Calculated properties

Crystal  Symmetry  Theory  Result  measured
LaNi5H6  P3m1  r2SCAN  density 7.04 g/cm³; energy above competing phases 110 meV/atom; cohesive energy 3.67 eV/atom; states at Fermi level 0.37 per eV per atom  LaNi5H6 (phase not stated): density = 6.43 g/cm³
NiPtO3  R3c  r²SCAN+U  volume 10.4 Å³ per atom  -
InRh2I7  Fdd2  r²SCAN+rVV10  volume 32.2 Å³ per atom  -
Na3Y3Po2Se4  R3m  r²SCAN+rVV10  volume 27.9 Å³ per atom  -
RbKTe  P4/nmm  HSE06 under pressure (with r²SCAN+rVV10's cells and pressures)  least direct HSE06 gap's slope with the logarithm of the volume -2.16 eV  -
SrSi2O2N2  Cmc21  r²SCAN+rVV10  volume 12.2 Å³ per atom  -
Cs2CuFeBr6  I4/mmm  r²SCAN+rVV10  density 4.99 g/cm³; energy above competing phases 20 meV/atom; cohesive energy 3.16 eV/atom  -
Nb5Ir3  P63/mcm  PBE  volume 17.4 Å³ per atom  -